DFT results

| Crystal | Case | Theory | Remark | Strongest-binding-site segregation energy, relative to the most stable site in bulk Rh (negative if bound) [eV] |
|---|---|---|---|---|
| Ta-doped Σ3 (112)[1-10] symmetric tilt grain boundary of fcc Rh | areal solute density 1.41 atoms/nm² | DFT-r2SCAN | this method missed its lab check; the solute's site lies off the boundary plane | 0.10 |